crystal & space group & functional & formation energy [eV/atom] \\
\hline
LaCrAs2 & R-3m & r²SCAN+rVV10 & -1.04 \\
Hf5ZrMnZn5 & Imm2 & PBEsol & -0.23 \\
Ca2MgIn3Zn8 & P-4m2 & PBEsol & -0.11 \\
UNiPt4 & F-43m & rVV10 & -0.43 \\